DFT results

Calculations on the band of the bend of OH bonded to Si (the highest in wavenumber of 3 such; 2 modes per cell) at the reacting site after the step Ge-O-H* + HfCl4 → Ge-O-HfCl3* + HCl (earlier: GeCl4 binds at O-H and loses Cl as HCl, then H2O replaces the grafted group's Cl with OH, releasing HCl (three times)) on α-cristobalite SiO2(101) surface with 4.9 single silanol groups per nm² (1.6 nm² cell) with PBEsol (remark: not checked against measurements; the product may have lower forms) yield an infrared band strength per cell for out-of-plane polarisation of 36 km/mol.